{"formula": "orthorhombic Sc4O (scandium oxide)", "sg": "Cmce, orthorhombic", "xc": "r2SCAN", "volume [Å³ per atom]": 19.4}
{"formula": "trigonal ThC (thorium carbide)", "sg": "P3m1, trigonal", "xc": "r2SCAN", "magnetization M [μB/atom]": 0.00}
{"formula": "MnCo2Ga5", "sg": "R-3m", "case": "(01-12) surface", "xc": "r2SCAN", "surface energy per unit area [J m-2]": 1.18}
{"formula": "triclinic C40 F37 In23", "sg": "P1, triclinic", "xc": "r2SCAN+rVV10", "theoretical band gap [eV]": 0.12}
{"formula": "tetragonal As1 Br1 O4 Te1", "sg": "P4/n, tetragonal", "xc": "r2SCAN+rVV10", "mass per unit volume [g cm⁻³]": 4.39, "energy above the convex hull of competing phases [meV/atom]": 73, "cohesive energy [eV per atom]": 3.64}
{"formula": "triclinic As5 Ru1 Si2 Sn1", "sg": "P-1, triclinic", "xc": "r2SCAN+rVV10", "mass per unit volume [g cm⁻³]": 5.88, "energy above the convex hull of competing phases [meV/atom]": 149, "cohesive energy [eV per atom]": 3.99, "DOS at EF [per eV per atom]": 0.03}
{"formula": "K2Ba2SCl4", "sg": "P21/m", "xc": "r2SCAN", "heat of formation [eV per atom]": -2.49}
{"formula": "rhombohedral La2Rh3Ge (lanthanum rhodium germanide)", "sg": "R-3m, rhombohedral", "xc": "PBEsol", "magnetization M [μB/atom]": 0.00}